First-principles data

Cs<sub>2</sub>AuH<sub>2</sub> [R-3m], (01-15) face by r2SCAN+rVV10 (remark: perhaps lowered by a distortion) → surface energy 0.09 J/m^2
Pt<sub>3</sub>Al<sub>7</sub> [Im-3m] by r²SCAN → atomic volume 16.6 Å3/atom
Zr5In2C3H2 [P3m1] by r²SCAN → modulus of rigidity 69 GPa, elastic modulus (E) 176 GPa
thiospinel CuIr<sub>2</sub>S<sub>4</sub> [Fd-3m], (100) face by the study of adsorption in HSE06 (starting from r2SCAN+rVV10's structures) (remark: on one of two sides that nearly tie) → sulfur adsorption energy calculated with the HSE06 hybrid functional 0.08 eV, HSE06 adsorption energy of H relative to that of S -1.20 eV
CaCuSF [P4/nmm] by r²SCAN → bulk modulus B 83 GPa
LuRu2P2 [I4/mmm] by r²SCAN → bulk modulus B 190 GPa
Sn2GeS6 [P-31m] by r2SCAN+rVV10 → calculated VBM–CBM gap 1.52 eV
CdBe<sub>4</sub>Te<sub>5</sub> [P-4m2], H interstitial defect by the study of a defect (r2SCAN+rVV10, against HSE06's band edges) → mid-gap defect formation energy in the most favourable chemical-potential limit 1.43 eV
Ca2Pd9Hg [P4/mmm], (113) surface by r²SCAN → vacuum work function 4.05 eV
Ca4Cd2As2Se3 [P-3m1] by r2SCAN+rVV10 → density 4.66 g cm⁻³, energy relative to competing phases 12 meV per atom, cohesive energy (E<sub>coh</sub>) 3.94 eV/atom
WN<sub>2</sub> [P-6m2] by HSE → Heyd–Scuseria–Ernzerhof (HSE06) bulk modulus B 398 GPa, shear modulus (HSE06) 259 GPa, Young's modulus E from the HSE06 hybrid functional 639 GPa
ordered MgTe<sub>0.5</sub>S<sub>0.5</sub> [P-4m2] by derived from a search for surface states (r2SCAN) (remark: may differ on a face or cut of like energy) → surface-to-bulk band gap ratio (semilocal DFT) 100 %
ZrTe<sub>3</sub> [P2<sub>1</sub>/m] by r2SCAN+rVV10 → ΔH<sub>f</sub> -0.83 eV/atom
CsCu3O4 [P4/mmm] by a learned potential, on slabs that it relaxed and DFT didn't → area-weighted surface energy of the Wulff shape (MLIP-relaxed slabs, no DFT relaxation) 0.54 J/m^2, percentage area of the dominant form in the equilibrium habit, from slabs optimised with a machine-learned interatomic potential and not DFT 52 %, flatness of the equilibrium crystal shape from slabs relaxed with a machine-learning potential rather than DFT 2.73, equilibrium crystal shape (ECS) elongation from MLFF-relaxed slabs without DFT relaxation 1, Wulff shape sphericity (MLIP-relaxed slabs, no DFT relaxation) 0.80
TlSc<sub>3</sub>(BO<sub>3</sub>)<sub>4</sub> [R32] by r2SCAN+rVV10 → ΔH<sub>f</sub> -2.91 eV/atom
LaTh<sub>2</sub>ON<sub>3</sub> [R-3m] by HSE → calculated VBM–CBM gap 2.27 eV